r²SCAN run on Cu2MnPt2 (R-3m, rhombohedral), with the lattice vectors of Pt2Cu2Al finished: elastic stiffness coefficient c13 = 122.9 GPa, elastic stiffness coefficient c33 = 301.4 GPa, elastic stiffness coefficient c44 = 58.55 GPa, maximum local spin moment = 3.816 μ_B, VRH Poisson's ratio = 0.332, polycrystalline longitudinal elastic wave velocity v_l = 4.520 km/s
optPBE-vdW run on AsS2 (C2/m, monoclinic), +1% uniaxial deformation along [010] finished: theoretical band gap E_g = 0.84 eV
HSEsol run on CZr2 (P-3m1, trigonal) finished: DOS within ~0.2 eV of E_F = 0.396 states/eV per atom, average band velocity magnitude at E_F = 4.317 10⁵ m/s
rVV10 run on C10H4As2S2 (P21/c, monoclinic) finished: volume per atom = 14.8 Å³ per atom
MACE-MPA-0 (machine-learned potential) run on Cl6KNa2Y (R3, rhombohedral), (0001) biaxial strain, ε = -3% finished: volume per atom = 28.7 Å³ per atom
MACE-MPA-0 (machine-learned potential) run on Fe5Co5PtNi (Imm2), +0.5% biaxial strain in the (001) plane finished: energy difference ΔE with respect to the unstrained lattice = 0.245 meV atom⁻¹, mean biaxial stress (tension positive) = 0.651 GPa
TASK run on Bi2GeSb2Te7 (P-3m1, trigonal) (remark: doubtful: the result may have an error that comes from the set-up or the analysis) finished: conduction-band effective mass = 0.28 m_0
GGA-PBEsol run on CdPb4S4Se (R3m, rhombohedral), with the lattice vectors of MgPb4S4Se finished: hole eff. mass (directional harmonic avg.) = 0.189 m_0